Simulation summary

Calculations on Sr8RuIr3 in Pm-3m, #221 (-1% axial strain in the [111] direction) with SevenNet-0 (machine-learned potential) yield a volume per atom of 32.7 Å³ per atom. Calculations on Pt2Te in P6_3/mmc, #194 with r2SCAN yield an E_form of -0.19 eV atom⁻¹. Calculations on Rb2PbBrI3 in Immm with LDA (remark: doubtful) yield an average high-frequency dielectric constant of 4.418 and a mean long-wavelength refractive index of 2.102. Calculations on BaAgGe3 in Fmm2 with MS2 yield a DOS within ~0.4 eV of E_F of 0.292 states/eV per atom.